## Ru at the Σ17 (530)[001] symmetric tilt boundary in bcc Mo, one solute per 0.87 nm² of boundary area
PBEsol results
remark: only its sign in r2SCAN was checked against measurements
ΔW_sep per solute atom (Rice-Wang), solute at the most stable site of either fracture surface, negative for embrittlement: 0.20 eV

## Cl solute at the Σ5(310)[001] STGB in fcc Cu, one solute per 0.81 nm² of boundary area
RPBE results
remark: only its sign in r2SCAN was checked against measurements
ΔW_sep per solute atom (Rice-Wang), solute at the most stable site of either fracture surface, negative for embrittlement: -2.74 eV